DFT results

## Hg$_3$S$_2$Te (C2, No. 5), +3.6% biaxial strain in (100), no Poisson relaxation
PBE+D3(BJ) results
energy relative to the unstrained cell: 10.36 meV/atom
mean in-plane stress, positive in tension: 1.494 GPa

## MnFe$_2$Ni$_9$ (P$\bar{3}$m1, No. 164), uniaxial strain ∥ [1$\bar{1}$00]: +1.5%
SevenNet-0 (machine-learned potential) results
energy relative to the unstrained cell: 1.338 meV/atom
uniaxial stress, positive in tension: 2.545 GPa

## Zn2HfSnO6 (R3), -0.8% biaxial strain in the (10-10) plane
MACE-MPA-0 (machine-learned potential) results
energy relative to the unstrained cell: 1.134 meV/atom
mean in-plane stress, positive in tension: -1.893 GPa

## Co$_3$Ni$_2$Si$_{10}$ (Immm, No. 71), under biaxial strain of -1% in the (100) plane
DFT-PBE results
energy relative to the unstrained cell: 2.862 meV/atom
mean in-plane stress, positive in tension: -3.281 GPa

## Cd$_3$In (Immm, No. 71), +1.6% strain along the [100] axis, no transverse cell relaxation
DFT-PBEsol results
remark: doubtful
energy relative to the unstrained cell: 1.814 meV/atom

## ordered Mg$_{0.75}$Zn$_{0.25}$O (Pmmm, No. 47), uniaxial strain ∥ [100]: -1%
WC results
energy relative to the unstrained cell: 0.855 meV/atom
uniaxial stress, positive in tension: -3.010 GPa

## BiSbAs$_2$O$_{10}$ (P$\bar{1}$, No. 2), +2% biaxial strain in (100), no Poisson relaxation
MACE-MPA-0 (machine-learned potential) results
energy relative to the unstrained cell: 5.049 meV/atom
mean in-plane stress, positive in tension: 2.619 GPa

## SiO2 (P6222), +0.8% biaxial strain in the (11-20) plane
MACE-MPA-0 (machine-learned potential) results
energy relative to the unstrained cell: 1.207 meV/atom
mean in-plane stress, positive in tension: 1.730 GPa